DFT results

Q: What does r2SCAN+rVV10 give for a freestanding ZrO₂ membrane with (110) faces and 3 cation layers, derived from the cubic Fm-3m polymorph (bare surfaces, constrained to its original symmetry) (remark: not checked against measurements; keeps its phase only while its symmetry is held)?
A: The surface energy σ (mean of both faces) is 2.05 J m-2, the energy above the bulk monoclinic (P21/c) polymorph is 1694.6 meV per cation, the E_rel with respect to the lowest minimum located for this film is 322 meV per cation and the magnitude of the vacuum-level offset between the two faces is 0.00 eV.

Task: estimate the PBEsol on r2SCAN+rVV10 geometries result for a free-standing HfO₂ slab (parent phase: antipolar orthorhombic Pbca, orientation: (100), cation layers: 6) (Miller indices refer to a 10.0 × 5.2 × 5.0 Å cell, 1×2 supercell, clean surfaces) (remark: not checked against measurements).
Answer: surface energy σ (mean of both faces) 1.94 J m-2, energy above the bulk monoclinic (P21/c) polymorph 573.8 meV per cation, energy of the uncleaved crystal above the bulk monoclinic phase (space group P21/c) 42.3 meV per cation and magnitude of the vacuum-level offset between the two faces 0.03 eV